Simulation summary

OsRuAl₄ [Pmc2₁, orthorhombic], 1/1 superlattice / r2SCAN / formation energy: -0.6 eV atom⁻¹
AgAlS₂ (silver aluminum sulfide) [P3m1, trigonal] / RPA@r²SCAN / formation energy: -1.0 eV atom⁻¹
ordered Ba₀.₅Sr₀.₅MgPH [P3m1, trigonal], 2/2 superlattice / PBEsol / formation energy: -0.8 eV atom⁻¹
LaAu₂Sn₂ [P4/nmm, tetragonal] / PET-MAD-S 1.6 (machine-learned potential) / formation energy: -0.6 eV atom⁻¹
ordered CuSi₀.₅Ge₀.₅AsS [R3m, rhombohedral], 1/1 superlattice / MACE-MPA-0 (machine-learned potential) / formation energy: -0.3 eV atom⁻¹
Ca₂PtRhSi₂ [P4̄m2, tetragonal], 1/1 superlattice / PET-OMat-S (machine-learned potential) / formation energy: -0.8 eV atom⁻¹
Nb₂SiB [P6₃/mmc, hexagonal] / PBEsol / formation energy: -0.6 eV atom⁻¹
Cs2SnGeI6 [Fm-3m], 1 + 1 superlattice / PET-OMat-S (machine-learned potential) / formation energy: -1.0 eV atom⁻¹
ordered LiTa₀.₅Nb₀.₅FeSn [Pmn2₁, orthorhombic], 2/2 superlattice / LDA (remark: doubtful: it includes the strain energy of another functional's geometry) / formation energy: -0.3 eV atom⁻¹
BaS3 [Aea2] / PBEsol / formation energy: -1.1 eV atom⁻¹
La₄MgAgPb₂ [P4/mmm, tetragonal], 1/1 superlattice / r2SCAN / formation energy: -0.5 eV atom⁻¹
ordered Ba₀.₅Sr₀.₅FeCoP₂ [C222, orthorhombic], 1/1 superlattice / PBEsol / formation energy: -0.9 eV atom⁻¹